Computed values

formula	symmetry	case	functional	remark	surface energy [J/m²]	expt.
Sn2STe	Cm	(010) surface, 6.4 Å film	PBEsol	-	0.4	-
PdNiSi2 (010)	P21/m, no. 11	slab thickness = 10.1 Å	LDA	-	1.9	-
PtNi2 (001)	Immm, no. 71	slab thickness = 15.5 Å	PBEsol	-	2.4	-
orthorhombic perovskite barium zirconium sulfide (001)	-	slab thickness = 10.5 Å	PBEsol	doubtful: it includes the strain energy of another functional's geometry	0.6	-
La2AuZn (110)	P4/mmm, no. 123	slab thickness = 10.7 Å	PET-OMat-S (machine-learned potential)	-	0.6	-
MgGeP2	I-42d	(110) surface, 4.1 Å film	PBE	-	0.6	-
MnFe5 (100)	C2/m, no. 12	slab thickness = 10.2 Å	MEAM (force field)	-	2.3	-
ordered Hf0.5Zr0.5C (10-10)	R-3m, no. 166	slab thickness = 5.7 Å	PET-OMat-S (machine-learned potential)	-	3.4	-
Ta5NbN6 (10-10)	P-62m, no. 189	slab thickness = 13.5 Å	LDA	doubtful: it includes the strain energy of another functional's geometry	3.9	-
indium disilicate (110)	C2/m, no. 12	slab thickness = 5.2 Å	PBE	-	0.8	-
ordered In0.6Ga0.4P0.8As0.2 (010)	Imm2, no. 44	slab thickness = 6.1 Å	r2SCAN	doubtful: it includes the strain energy of another functional's geometry	0.8	-
MnGaGe	P4/nmm	(100) surface, 9.9 Å film	r2SCAN	doubtful: it includes the strain energy of another functional's geometry	1.1	-
In3PAsSb (010)	Imm2, no. 44	slab thickness = 6.6 Å	PBE+D3(BJ)	doubtful: it includes the strain energy of another functional's geometry	0.7	-
zinc-blende indium antimonide (110)	F-43m, no. 216	slab thickness = 6.9 Å	optB88-vdW	doubtful: it includes the strain energy of another functional's geometry	0.5	-
theta-aluminum oxide (001)	-	slab thickness = 11.0 Å	r2SCAN	-	1.7	Al2O3 (phase not stated): mean surface energy = 0.905 J/m² (polycrystal)
BiSbSe3 (100)	Pnma, no. 62	slab thickness = 11.6 Å	PBEsol	-	0.1	-
ordered In0.5Al0.5P0.5Sb0.5 (11-20)	R3m, no. 160	slab thickness = 10.7 Å	PBEsol	-	0.6	-
lanthanum tantalate (010)	P2/c, no. 13	slab thickness = 17.0 Å	PET-OMat-S (machine-learned potential)	-	0.5	-
ordered Zr0.5Ti0.5PtSi (100)	Pmn21, no. 31	slab thickness = 5.8 Å	r2SCAN	-	2.3	-
Mg3Zn2HgO6 (100)	C2, no. 5	slab thickness = 9.8 Å	PBEsol	-	1.1	-
NiCuAl3	P-3m1	(11-20) surface, 6.1 Å film	EAM (force field)	-	1.1	-
Zr2Ti2NbN5 (100)	C2/m, no. 12	slab thickness = 4.5 Å	PBEsol	-	2.9	-
Ru2NiAl3 (100)	Cmmm, no. 65	slab thickness = 6.2 Å	PBEsol	-	2.5	-
InAu2Bi (11-20)	P-6m2, no. 187	slab thickness = 8.8 Å	r2SCAN	doubtful: it includes the strain energy of another functional's geometry	0.6	-